r²SCAN gives ZnBeO2 (I-42d) a volume of 9 Å³/atom.